At the DFT (r2SCAN) level, La₂MnZnC (P4/mmm) shows a normalized volume derivative of the magnetic moment, (V/M)(dM/dV) of 0.85 and a bulk modulus (K) of 69.7 GPa.
According to DFT (r2SCAN), ScHfZnIn (P4mm) has a normalized volume derivative of the magnetic moment, (V/M)(dM/dV) of 1.65 and a bulk modulus (K) of 93.1 GPa.
According to DFT (r2SCAN), NbFeIrPt (I4̄m2) has a normalized volume derivative of the magnetic moment, (V/M)(dM/dV) of 0.78 and a bulk modulus (K) of 251 GPa.
At the DFT (r2SCAN) level, Sc₅Co₄Sn (P4/mmm) shows a normalized volume derivative of the magnetic moment, (V/M)(dM/dV) of 1.65 and a bulk modulus (K) of 92.9 GPa.
According to DFT (r2SCAN), Ti5Rh6Ge (P2/m) has a normalized volume derivative of the magnetic moment, (V/M)(dM/dV) of 0.45 and a bulk modulus (K) of 207 GPa.
According to DFT (r2SCAN), LaCo₂AlC (Cmcm) has a normalized volume derivative of the magnetic moment, (V/M)(dM/dV) of 8.51 and a bulk modulus (K) of 91.6 GPa.
According to DFT (r2SCAN), Ti4WZn3 (P4/mmm) has a normalized volume derivative of the magnetic moment, (V/M)(dM/dV) of 2.49 and a bulk modulus (K) of 130 GPa.
According to DFT (r2SCAN), ThMn4Al8 (I4/mmm) has a normalized volume derivative of the magnetic moment, (V/M)(dM/dV) of 1.40 and a bulk modulus (K) of 93.1 GPa.
At the DFT (r2SCAN) level, Sr₂AlO₄ (I4/mmm) shows a normalized volume derivative of the magnetic moment, (V/M)(dM/dV) of 0.18 and a bulk modulus (K) of 124 GPa.
At the DFT (r2SCAN) level, NbCoRuGa (F4̄3m) shows a normalized volume derivative of the magnetic moment, (V/M)(dM/dV) of 1.40 and a bulk modulus (K) of 215 GPa.
At the DFT (r2SCAN) level, TiCoZnAl (F4̄3m) shows a normalized volume derivative of the magnetic moment, (V/M)(dM/dV) of 4.84 and a bulk modulus (K) of 139 GPa.
According to DFT (r2SCAN), VRh3Ga2 (P4/mmm) has a normalized volume derivative of the magnetic moment, (V/M)(dM/dV) of 3.47 and a bulk modulus (K) of 216 GPa.